r2SCAN+rVV10 with HSE06 band edges gives Si2N2O(110) [Cmc2_1] covered by Sr3BiN(110) [Pm-3m] a valence band offset E_v(Sr3BiN) − E_v(Si2N2O) of 3.32 eV and a conduction band offset E_c(Sr3BiN) − E_c(Si2N2O) of -2.61 eV.
r2SCAN+rVV10 predicts that Zr2InN(0001) [P6_3/mmc] on KTaO3(100) [Pm-3m] (remark: this method failed a lab check: work of separation) has an ideal work of separation (W_sep) of 0.910 J/m2.
r2SCAN+rVV10 with HSE06 band edges predicts that LaOS(110) [Cmce] covered by BeO(10-10) [P6_3mc] has a valence band offset E_v(BeO) − E_v(LaOS) of -4.21 eV and a conduction band offset E_c(BeO) − E_c(LaOS) of 2.87 eV.
r2SCAN+rVV10 with HSE06 band edges gives ZrSe3/SnS2 bilayer a conduction band offset E_c(ZrSe3) − E_c(SnS2) of 0.311 eV.
r2SCAN+rVV10 predicts that LaCu2(10-11) [P6/mmm] on ScB12(100) [Fm-3m] has an ideal work of separation (W_sep) of 3.17 J/m2, a shortest nearest-neighbour distance across the interface of 2.00 Å and a contact potential difference Φ(LaCu2) − Φ(ScB12) of -2.25 eV.
r2SCAN+rVV10 with HSE06 band edges predicts that AlN(11-20) [P6_3mc] with a Pd3S(001) [Cmcm] overlayer (remark: this method failed a lab check: a barrier's change between two metals on one substrate) has an n-type barrier height of 3.42 eV and a p-type barrier height of 2.23 eV.
a learned potential, on a structure that it relaxed and DFT didn't gives Ba2CuO3 (Immm) (partner: Au(111)) an adhesion work with the gold (111) surface predicted by a machine-learned interatomic potential on its own optimized geometry, without DFT optimization of 0.83 J/m2.
r2SCAN+rVV10 with HSE06 band edges gives GaS(0001) [P6_3/mmc] with a TaTe2(20-1) [C2/m] overlayer (remark: this method failed a lab check: a barrier's change between two metals on one substrate) an n-type barrier height of 1.04 eV and a p-type barrier height of 1.23 eV.